| Crystal | Case | Theory | Remark | Ground-state QTAIM charge of Ru [e] | q_Bader(Ru) with the core hole (hole charge included) [e] |
|---|---|---|---|---|---|
| adsorbate-free Ru(0001) | surface Ru atom (bonded to 9 Ru, and to O of the adsorbate; level with the adsorbate-free surface's top heavy atom) beside reacted AlMe2(OiPr) (split into C4H10AlO (on Ru) and CH3 (on Ru)), coverage 0.99 per nm² | r2SCAN on r2SCAN+rVV10 geometries | other products may be lower | 0.13 | -0.16 |